{"formula": "hydrogenated amorphous silicon carbonitride (SiCN:H) with 39% H (modelled as Si36N22C28H54)", "case": "reaction Si-H + H2S → Si-SH + H2 of one molecule with one Si-H bond, at one 1.49 Å bond picked as typical, with the attacked Si bonded to H at 1.49, N at 1.73, N at 1.78 and C at 1.95 Å, and the leaving H to 1 Si", "xc": "transition-state theory on r2SCAN+rVV10", "remark": "not checked against measurements; the glass is a bond-switching model; no tunnelling or back reaction", "decadic logarithm of the kinetic prefactor in s⁻¹ with the zero-point vibrational term at 25 °C": 12.0, "common logarithm of the rate constant in s⁻¹ at T = 400 °C, given a molecule neighboring the bond": -5.3, "log10 per-bond rate (s⁻¹, equilibrated with 1 bar of gas, 400 °C)": -8.5, "decadic logarithm of the kinetic prefactor in s⁻¹ with the zero-point vibrational term at 400 °C": 11.5, "common logarithm of the rate constant in s⁻¹ at T = 900 °C, given a molecule neighboring the bond": 1.8, "log10 per-bond rate (s⁻¹, equilibrated with 1 bar of gas, 900 °C)": -2.4}